Computed values

Calculations on the band of the umbrella of CH3 bonded to In (2 modes per cell) at the reacting site after the step InMe3 → InMe2* + Me* on Ru(0001), with a quarter layer of O in hcp hollows (2×2) (1.0 nm² cell) with r2SCAN+rVV10 (remark: such values missed their lab check in r2SCAN+rVV10; the product may have lower forms) yield a mean harmonic wavenumber weighted by IR intensity of 1184 cm^-1 and a harmonic wavenumber after deuteration (H → D) of 912 cm^-1.